Relaxed structures from a DFT study of interstitial F at the Ga core of the 90° Shockley partial in GaSb (F-43m)

They can include metastable forms and reference structures, such as a clean host or a free molecule. Learned potentials proposed many of the starting structures, and made any amorphous part.

The defect in the dipole's cell (FGa288Sb288, charge -2, net moment 1 μB), relaxed in r2SCAN:
577
Lattice="21.2393 -21.3152 0.0118 23.7565 21.3152 -0.032 0 0 17.3492" pbc="T T T"
Sb 22.113 -18.212 0.038
Ga 24.581 -17.31 0.032
Sb 16.962 -14.652 0.026
Sb 24.478 -14.654 0.021
Ga 19.469 -13.762 0.027
Ga 26.94 -13.718 0.011
Sb 11.876 -11.112 0.028
Sb 19.437 -11.097 0.018
Sb 26.907 -11.081 0.003
Ga 14.397 -10.206 0.004
Ga 21.944 -10.212 0.013
Sb 21.979 -7.553 0.01
Ga 16.979 -6.664 0.006
Ga 24.484 -6.656 0.002
Ga 31.897 -6.724 0.001
Ga 9.294 -6.636 0.025
Sb 39.185 -4.062 -0.007
Sb 9.2 -3.971 0.034
Sb 17.118 -4 -0.002
Sb 24.606 -4.001 0.001
Ga 4.146 -3.106 0.033
Ga 19.671 -3.113 0.001
Sb 20.041 -0.466 -0.001
Sb 41.343 -0.466 0.022
Ga 22.554 0.457 -0.009
Sb 38.334 3.036 0.015
Sb 8.24 3.104 -0.003
Sb 22.871 3.105 -0.005
Ga 33.059 3.863 0.015
Ga 25.403 4.003 -0.007
Ga 40.82 3.998 0.012
Ga 18.046 4.09 -0.013
Sb 33.094 6.571 -0.002
Sb 18.086 6.714 -0.009
Sb 25.51 6.663 -0.004
Ga 28.036 7.539 0.001
Ga 35.622 7.499 0
Ga 20.572 7.586 -0.01
Sb 20.578 10.228 -0.007
Sb 28.063 10.205 -0.001
Ga 15.61 11.054 0.001
Ga 23.068 11.114 -0.008
Ga 30.582 11.085 0.008
Sb 15.58 13.684 0.024
Sb 23.023 13.765 -0.006
Sb 30.548 13.756 0
Ga 18.04 14.614 -0.013
Ga 25.515 14.655 -0.005
Sb 25.41 17.31 -0.004
Ga 20.39 18.19 -0.003
Ga 34.399 -3.289 0.07
Sb 3.796 -0.448 0.133
Ga 1.262 0.448 0.078
Ga 8.505 0.417 0.087
Ga 38.816 0.377 0.054
Ga 15.577 0.732 0.161
Sb 34.774 -0.707 0.351
F 13.739 0.495 0.619
Ga 12.076 0.665 1.658
Sb 13.214 -3.868 2.024
Sb 30.621 -11.086 2.142
Sb 33.113 -7.657 2.148
Ga 13.164 -6.565 2.107
Ga 15.848 -3.087 2.139
Sb 37.408 -0.554 2.085
Sb 31.014 -0.478 2.087
Ga 26.246 0.457 2.138
Sb 11.821 3.266 2.071
Ga 7.015 4.061 2.141
Ga 9.402 7.607 2.104
Sb 18.375 -18.207 2.202
Ga 20.858 -17.303 2.203
Sb 20.743 -14.648 2.191
Sb 28.18 -14.617 2.164
Ga 15.644 -13.812 2.194
Ga 23.232 -13.759 2.186
Sb 15.644 -11.118 2.182
Sb 23.194 -11.103 2.178
Ga 33.125 -10.276 2.151
Ga 10.62 -10.177 2.198
Ga 18.167 -10.221 2.189
Ga 25.682 -10.2 2.175
Sb 25.71 -7.55 2.169
Sb 10.626 -7.476 2.189
Sb 18.208 -7.546 2.193
Ga 35.586 -6.788 2.22
Ga 20.735 -6.666 2.181
Ga 28.204 -6.662 2.155
Sb 35.575 -4.169 2.25
Sb 5.45 -3.973 2.21
Sb 20.866 -4.002 2.188
Sb 28.301 -4.012 2.152
Ga 23.394 -3.096 2.17
Ga 30.799 -3.137 2.153
Ga 37.988 -3.131 2.16
Ga 7.953 -3.025 2.247
Sb 23.707 -0.446 2.182
Ga 18.956 0.445 2.214
Ga 42.526 0.454 2.182
Sb 34.285 2.972 2.222
Sb 4.584 3.101 2.192
Sb 19.163 3.104 2.165
Sb 26.641 3.102 2.159
Ga 36.937 3.824 2.177
Ga 21.665 4.007 2.167
Ga 29.221 3.956 2.155
Ga 14.298 4.113 2.155
Sb 36.878 6.544 2.165
Sb 29.298 6.634 2.165
Sb 14.343 6.735 2.157
Sb 21.771 6.664 2.163
Ga 31.847 7.487 2.182
Ga 16.843 7.557 2.162
Ga 24.275 7.561 2.165
Sb 16.85 10.189 2.167
Sb 24.306 10.22 2.165
Sb 31.867 10.187 2.172
Ga 19.326 11.097 2.163
Ga 26.813 11.113 2.167
Sb 19.281 13.743 2.162
Sb 26.784 13.776 2.168
Ga 21.759 14.639 2.162
Ga 29.292 14.676 2.174
Sb 21.648 17.287 2.159
Ga 24.115 18.191 2.162
Sb 23.79 20.85 2.183
Sb 16.468 -0.475 2.287
Ga 5.077 0.459 2.294
Ga 33.514 0.393 2.365
Sb 7.665 -0.36 2.457
Sb 12.656 -0.426 4.025
Ga 38.768 0.403 4.207
Ga 26.947 -13.762 4.348
Sb 26.902 -11.118 4.339
Ga 14.386 -10.172 4.34
Ga 21.948 -10.218 4.346
Ga 29.382 -10.24 4.319
Sb 21.986 -7.56 4.342
Sb 29.379 -7.611 4.322
Sb 14.404 -7.474 4.316
Ga 31.879 -6.829 4.313
Ga 24.488 -6.656 4.336
Sb 31.882 -4.217 4.299
Sb 24.61 -4.002 4.332
Sb 39.196 -4.038 4.335
Ga 27.117 -3.104 4.321
Ga 12.046 -3.035 4.259
Sb 27.398 -0.454 4.324
Sb 41.323 -0.465 4.33
Ga 29.912 0.402 4.295
Sb 30.44 3.04 4.349
Sb 15.449 3.117 4.301
Sb 22.876 3.107 4.336
Sb 38.325 3.056 4.337
Sb 8.187 3.234 4.35
Ga 17.948 3.991 4.33
Ga 25.409 4.007 4.326
Ga 40.824 3.99 4.329
Ga 10.629 4.166 4.287
Sb 18.04 6.64 4.329
Sb 25.521 6.671 4.33
Sb 10.642 6.778 4.27
Ga 20.531 7.543 4.33
Ga 35.627 7.491 4.338
Ga 13.13 7.604 4.329
Ga 28.048 7.559 4.326
Sb 13.123 10.224 4.326
Sb 20.557 10.195 4.329
Sb 28.088 10.232 4.331
Ga 15.622 11.049 4.34
Ga 23.048 11.096 4.333
Ga 30.612 11.133 4.332
Sb 23.006 13.75 4.333
Sb 30.614 13.823 4.334
Ga 18.047 14.634 4.332
Ga 25.496 14.641 4.334
Sb 25.381 17.296 4.334
Ga 20.407 18.197 4.328
Sb 22.114 -18.21 4.373
Ga 24.586 -17.306 4.372
Sb 16.966 -14.661 4.357
Sb 24.472 -14.657 4.356
Ga 19.471 -13.769 4.357
Sb 11.877 -11.119 4.361
Sb 19.442 -11.106 4.351
Ga 16.951 -6.622 4.358
Ga 9.379 -6.518 4.37
Sb 17.043 -3.947 4.37
Sb 9.389 -3.807 4.378
Ga 34.317 -3.306 4.412
Ga 4.107 -3.119 4.368
Ga 19.622 -3.093 4.351
Sb 3.744 -0.46 4.385
Sb 19.997 -0.446 4.444
Ga 1.231 0.45 4.37
Ga 15.155 0.466 4.377
Ga 22.534 0.458 4.379
Ga 33.065 3.867 4.405
Sb 33.092 6.572 4.377
Sb 15.601 13.671 4.355
Ga 8.798 0.674 4.729
Sb 33.874 -0.705 4.785
Ga 11.056 0.665 5.792
Sb 31.282 -0.647 6.289
Sb 11.811 3.161 6.397
Sb 18.351 -18.211 6.542
Ga 20.842 -17.316 6.541
Sb 20.733 -14.657 6.531
Sb 28.179 -14.607 6.533
Ga 15.695 -13.757 6.523
Ga 23.225 -13.768 6.527
Sb 15.669 -11.082 6.505
Sb 23.187 -11.111 6.518
Sb 30.624 -11.084 6.49
Ga 10.621 -10.182 6.53
Ga 18.188 -10.206 6.516
Ga 25.676 -10.212 6.506
Ga 33.118 -10.241 6.506
Sb 25.702 -7.563 6.505
Sb 33.109 -7.62 6.505
Sb 10.627 -7.483 6.535
Sb 18.227 -7.541 6.508
Ga 35.6 -6.79 6.527
Ga 20.751 -6.663 6.509
Ga 28.196 -6.69 6.494
Ga 13.162 -6.571 6.51
Sb 35.566 -4.171 6.55
Sb 5.422 -4.008 6.525
Sb 20.88 -4.005 6.504
Sb 28.274 -4.047 6.491
Sb 13.211 -3.879 6.509
Ga 30.767 -3.229 6.451
Ga 7.911 -3.051 6.53
Ga 23.41 -3.101 6.504
Ga 37.955 -3.128 6.494
Sb 23.756 -0.453 6.521
Sb 37.72 -0.465 6.457
Ga 42.512 0.449 6.512
Ga 26.266 0.469 6.507
Sb 4.58 3.114 6.533
Sb 19.132 3.09 6.507
Sb 26.63 3.114 6.502
Ga 14.294 4.027 6.479
Ga 21.647 3.991 6.5
Ga 29.191 3.991 6.491
Ga 37.039 3.965 6.522
Ga 7.021 4.073 6.545
Sb 36.946 6.641 6.507
Sb 14.33 6.669 6.483
Sb 21.759 6.653 6.5
Sb 29.286 6.659 6.501
Ga 16.823 7.531 6.497
Ga 24.268 7.547 6.498
Ga 31.826 7.53 6.517
Ga 9.411 7.602 6.46
Sb 16.846 10.167 6.503
Sb 24.301 10.207 6.5
Sb 31.859 10.214 6.508
Ga 19.323 11.084 6.496
Ga 26.808 11.094 6.501
Sb 19.285 13.731 6.494
Sb 26.772 13.755 6.5
Ga 21.758 14.646 6.503
Ga 29.277 14.647 6.498
Sb 21.654 17.299 6.502
Ga 24.123 18.204 6.507
Sb 23.819 20.867 6.529
Ga 15.802 -3.012 6.557
Sb 7.332 -0.433 6.634
Ga 4.851 0.453 6.583
Ga 18.67 0.451 6.585
Sb 34.516 3.042 6.561
Sb 16.058 -0.348 6.726
Ga 35.22 0.449 6.707
Sb 11.046 -0.413 8.268
Ga 11.7 -3.01 8.573
Sb 27.551 -0.456 8.607
Ga 30.14 0.42 8.551
Sb 30.483 3.074 8.63
Ga 10.673 4.102 8.584
Sb 10.641 6.727 8.617
Ga 13.125 7.575 8.647
Sb 13.121 10.198 8.65
Sb 22.11 -18.211 8.713
Ga 24.579 -17.309 8.709
Sb 16.962 -14.652 8.7
Sb 24.478 -14.653 8.697
Ga 19.469 -13.762 8.7
Ga 26.941 -13.717 8.688
Sb 11.88 -11.107 8.703
Sb 19.44 -11.098 8.69
Sb 26.91 -11.078 8.679
Ga 14.401 -10.204 8.68
Ga 21.947 -10.211 8.686
Ga 29.397 -10.201 8.657
Sb 21.986 -7.551 8.682
Sb 29.412 -7.566 8.666
Sb 14.442 -7.524 8.654
Ga 16.979 -6.651 8.678
Ga 24.493 -6.655 8.677
Ga 31.905 -6.72 8.673
Ga 9.297 -6.627 8.703
Sb 31.935 -4.087 8.658
Sb 39.187 -4.06 8.655
Sb 9.204 -3.961 8.711
Sb 17.105 -3.988 8.668
Sb 24.622 -3.997 8.674
Ga 34.422 -3.282 8.742
Ga 4.144 -3.106 8.711
Ga 19.659 -3.108 8.676
Ga 27.137 -3.095 8.666
Sb 20.022 -0.461 8.67
Sb 41.334 -0.465 8.69
Ga 38.797 0.366 8.72
Ga 22.546 0.454 8.671
Sb 38.332 3.032 8.689
Sb 8.259 3.113 8.679
Sb 22.867 3.104 8.671
Sb 15.519 3.236 8.674
Ga 33.088 3.896 8.686
Ga 25.4 4.003 8.673
Ga 40.818 3.996 8.685
Ga 17.999 4.063 8.67
Sb 33.101 6.593 8.67
Sb 18.069 6.693 8.67
Sb 25.508 6.662 8.672
Ga 28.035 7.537 8.677
Ga 35.632 7.508 8.674
Ga 20.554 7.577 8.667
Sb 20.572 10.222 8.669
Sb 28.064 10.204 8.675
Ga 15.615 11.045 8.669
Ga 23.063 11.111 8.668
Ga 30.582 11.089 8.683
Sb 15.587 13.67 8.685
Sb 23.021 13.763 8.669
Sb 30.551 13.76 8.676
Ga 18.042 14.615 8.657
Ga 25.512 14.655 8.672
Sb 25.408 17.31 8.672
Ga 20.392 18.192 8.667
Sb 3.792 -0.449 8.808
Ga 1.258 0.449 8.751
Ga 8.573 0.433 8.787
Sb 34.885 -0.708 9.037
Ga 14.928 0.68 9.004
Ga 12.653 0.675 10.047
Sb 13.224 -3.86 10.692
Sb 11.875 3.167 10.717
Sb 28.182 -14.616 10.839
Sb 30.621 -11.086 10.82
Ga 33.119 -10.265 10.829
Sb 33.107 -7.646 10.832
Sb 25.718 -7.544 10.846
Ga 28.212 -6.652 10.835
Ga 13.168 -6.553 10.781
Sb 28.323 -4.001 10.837
Ga 37.996 -3.162 10.835
Ga 23.41 -3.094 10.843
Ga 30.83 -3.135 10.843
Ga 15.854 -3.05 10.813
Sb 37.44 -0.581 10.785
Sb 31.109 -0.479 10.819
Sb 23.776 -0.448 10.826
Ga 26.34 0.448 10.805
Sb 19.159 3.104 10.837
Sb 26.66 3.101 10.828
Ga 29.238 3.946 10.84
Ga 21.659 4.008 10.84
Ga 7.018 4.061 10.814
Ga 14.285 4.163 10.8
Sb 29.307 6.628 10.836
Sb 36.886 6.554 10.841
Sb 21.767 6.664 10.836
Sb 14.354 6.769 10.836
Ga 9.406 7.605 10.779
Ga 16.851 7.573 10.838
Ga 24.272 7.561 10.84
Sb 16.855 10.2 10.843
Sb 24.306 10.22 10.84
Sb 31.87 10.192 10.847
Ga 19.329 11.105 10.837
Ga 26.813 11.113 10.841
Sb 19.281 13.749 10.835
Sb 26.784 13.776 10.843
Ga 21.758 14.642 10.836
Ga 29.292 14.677 10.85
Sb 21.645 17.29 10.833
Ga 24.112 18.193 10.836
Sb 18.371 -18.206 10.877
Ga 20.854 -17.302 10.878
Sb 20.742 -14.646 10.866
Ga 15.65 -13.806 10.869
Ga 23.231 -13.755 10.86
Sb 15.649 -11.114 10.858
Sb 23.196 -11.099 10.853
Ga 10.623 -10.171 10.873
Ga 18.172 -10.219 10.86
Ga 25.684 -10.195 10.851
Sb 10.632 -7.469 10.864
Sb 18.216 -7.546 10.858
Ga 35.593 -6.822 10.88
Ga 20.743 -6.664 10.852
Sb 35.594 -4.214 10.902
Sb 5.452 -3.973 10.887
Sb 20.879 -4.002 10.851
Ga 7.955 -3.022 10.925
Sb 16.418 -0.435 10.878
Ga 18.91 0.45 10.862
Ga 42.515 0.453 10.853
Sb 34.301 3.004 10.891
Sb 4.586 3.102 10.866
Ga 36.947 3.837 10.851
Ga 31.852 7.493 10.86
Sb 23.78 20.851 10.854
Ga 33.617 0.416 11.006
Ga 5.079 0.459 10.963
Sb 7.667 -0.359 11.126
Sb 12.67 -0.37 12.584
Ga 12.074 -2.972 12.914
Ga 38.767 0.406 12.913
Sb 15.452 3.113 12.936
Ga 10.662 4.123 12.911
Sb 10.651 6.748 12.93
Sb 22.112 -18.208 13.046
Ga 24.583 -17.303 13.042
Sb 16.967 -14.661 13.033
Sb 24.471 -14.653 13.03
Ga 19.472 -13.766 13.033
Ga 26.947 -13.756 13.019
Sb 11.88 -11.116 13.035
Sb 19.444 -11.103 13.025
Sb 26.905 -11.11 13.015
Ga 14.388 -10.167 13.015
Ga 21.95 -10.215 13.021
Ga 29.385 -10.226 12.993
Sb 21.992 -7.556 13.016
Sb 29.388 -7.595 13.002
Sb 14.407 -7.468 12.988
Ga 31.882 -6.785 12.998
Ga 16.958 -6.63 13.022
Ga 24.495 -6.65 13.013
Ga 9.386 -6.505 13.042
Sb 31.911 -4.17 13.006
Sb 17.059 -3.96 13.017
Sb 24.626 -3.996 13.007
Sb 39.198 -4.044 13.02
Sb 9.411 -3.792 13.048
Ga 4.105 -3.12 13.041
Ga 19.635 -3.099 13.015
Ga 27.136 -3.093 13.008
Sb 3.734 -0.462 13.047
Sb 20.052 -0.456 13.043
Sb 27.474 -0.451 13.012
Sb 41.323 -0.464 13.009
Ga 1.222 0.451 13.039
Ga 15.164 0.452 13.009
Ga 22.58 0.455 13.01
Sb 30.455 3.032 13.033
Sb 22.888 3.108 12.999
Sb 38.321 3.059 13.016
Sb 8.2 3.233 13.016
Ga 17.943 3.995 12.998
Ga 25.421 4.003 12.998
Ga 40.821 3.99 13.007
Sb 18.043 6.646 13.003
Sb 25.527 6.669 12.999
Ga 20.533 7.547 13.004
Ga 35.629 7.494 13.013
Ga 13.125 7.615 13
Ga 28.054 7.555 12.998
Sb 13.119 10.232 13.004
Sb 20.558 10.198 13.003
Sb 28.092 10.23 13.002
Ga 15.621 11.051 13.017
Ga 23.048 11.097 13.008
Ga 30.616 11.136 13.008
Sb 15.598 13.671 13.035
Sb 23.004 13.751 13.008
Sb 30.62 13.827 13.008
Ga 18.045 14.629 13.009
Ga 25.495 14.641 13.008
Sb 25.378 17.296 13.008
Ga 20.407 18.198 13.005
Ga 34.376 -3.312 13.053
Ga 30.023 0.371 13.079
Ga 33.065 3.87 13.081
Sb 33.097 6.575 13.052
Sb 34.089 -0.716 13.317
Ga 8.781 0.668 13.393
Ga 11.067 0.688 14.395
Ga 30.789 -3.118 15.144
Sb 31.439 -0.568 15.105
Sb 11.812 3.163 15.066
Ga 14.293 4.026 15.097
Sb 14.331 6.67 15.15
Ga 9.413 7.594 15.112
Sb 18.352 -18.211 15.218
Ga 20.842 -17.314 15.216
Sb 20.734 -14.655 15.207
Sb 28.178 -14.606 15.202
Ga 15.692 -13.759 15.198
Ga 23.226 -13.764 15.202
Sb 15.667 -11.083 15.179
Sb 23.189 -11.106 15.194
Sb 30.626 -11.09 15.157
Ga 10.624 -10.179 15.204
Ga 18.188 -10.207 15.191
Ga 25.678 -10.203 15.18
Ga 33.116 -10.236 15.182
Sb 25.709 -7.552 15.182
Sb 33.107 -7.615 15.183
Sb 10.632 -7.478 15.207
Sb 18.227 -7.543 15.18
Ga 35.597 -6.783 15.21
Ga 20.751 -6.664 15.183
Ga 28.203 -6.664 15.172
Ga 13.165 -6.555 15.18
Sb 35.568 -4.165 15.23
Sb 5.422 -4.012 15.197
Sb 20.885 -4.006 15.173
Sb 28.306 -4.021 15.176
Sb 13.214 -3.855 15.171
Ga 7.914 -3.059 15.193
Ga 15.831 -3.068 15.218
Ga 23.413 -3.099 15.174
Ga 37.96 -3.132 15.182
Sb 23.754 -0.451 15.179
Sb 37.732 -0.471 15.162
Sb 16.254 -0.419 15.241
Ga 18.811 0.447 15.197
Ga 42.516 0.449 15.191
Ga 4.828 0.456 15.245
Ga 26.263 0.463 15.165
Sb 34.506 3.031 15.237
Sb 4.58 3.117 15.2
Sb 19.154 3.099 15.166
Sb 26.637 3.11 15.174
Ga 21.665 3.997 15.166
Ga 29.199 3.992 15.172
Ga 37.028 3.961 15.2
Ga 7.022 4.075 15.205
Sb 36.943 6.637 15.183
Sb 21.77 6.657 15.169
Sb 29.288 6.66 15.176
Ga 16.824 7.537 15.169
Ga 24.277 7.548 15.169
Ga 31.829 7.527 15.195
Sb 16.843 10.175 15.184
Sb 24.304 10.207 15.172
Sb 31.862 10.213 15.184
Ga 19.323 11.085 15.171
Ga 26.811 11.092 15.172
Sb 19.284 13.73 15.172
Sb 26.772 13.754 15.172
Ga 21.757 14.647 15.178
Ga 29.276 14.644 15.17
Sb 21.652 17.3 15.179
Ga 24.122 18.204 15.182
Sb 23.822 20.867 15.204
Sb 7.299 -0.445 15.279
Ga 35.227 0.442 15.361
Sb 10.968 -0.442 16.9
Ga 30.016 0.389 17.159
Ga 10.643 4.114 17.231
Ga 29.395 -10.208 17.325
Sb 29.407 -7.574 17.337
Sb 14.438 -7.522 17.325
Sb 31.918 -4.096 17.329
Ga 27.113 -3.093 17.334
Ga 11.698 -3.024 17.252
Sb 27.453 -0.454 17.318
Sb 30.45 3.045 17.317
Sb 15.545 3.325 17.322
Sb 10.632 6.736 17.283
Ga 13.123 7.563 17.316
Sb 13.122 10.189 17.322
